4H-silicon carbide, boron atom occupying a carbon lattice site, 4H, C(k) site, neutral charge state, 1 unpaired electron; PBEsol (remark: rough, as its electronic state depends on the k-points; the force constants are rough; sensitive to a small gap between the defect's levels); bond-stretching force constant k between B and its nearest Si neighbor: 13.7 eV/Å²; bond-stretching force constant between boron and each of its 2nd to 4th closest silicon atoms: 9.9 eV/Å²